theta-Al2O3, Ga–H defect pair (Ga(Al)–H(i)), charge +1, C1 symmetry, local vibrational mode: the 2nd highest of 3, a bend or wag of H across its bonds to O and O by r2SCAN → harmonic frequency shift on replacing the defect's hydrogen with deuterium -392.5 cm⁻¹, harmonic frequency ratio r = ω(H)/ω(D) for deuterium substitution of the defect's hydrogen 1.378
wurtzite GaN [P63mc], Si–F defect pair (Si(Ga)–F(i)), charge 0, Cs symmetry, local vibrational mode: the 6th highest of 10 found about its light atoms, shared by the defect's F and Si, in a phonon gap by r2SCAN (remark: its lab check passed, but had no case like this; further local modes may be missing) → Δω_harm (²⁸Si→³⁰Si at defect Si) -2.7 cm⁻¹
HfZrO4 [Pc], C–Mg defect pair (C(O)–Mg(Hf)), polar orthorhombic phase, Hf and Zr in alternate (001) planes, charge -2, at a 3-fold site of O, C1 symmetry, local vibrational mode: the only one, mainly a stretch of O-C by r2SCAN (remark: its lab check passed, but had no case like this) → harmonic isotope shift ν(¹³C) − ν(¹²C) for substitution of the defect C atom -21.7 cm⁻¹, ¹⁶O → ¹⁸O isotope shift of the harmonic frequency for an O atom 1.52 Å from the defect C atom -11.1 cm⁻¹